Benchmark for PbTi3O7 (P21/m)

Density
- calculated, r²SCANh: 5.79 g/cm³
- calculated, r²SCAN+rVV10: 5.8 g/cm³
- calculated, DFT-HSE06: 5.77 g/cm³
- calculated, DFT-r2SCAN: 5.74 g/cm³
- expt.: 5790 kg/m³, or 5.79 g/cm³ (monoclinic)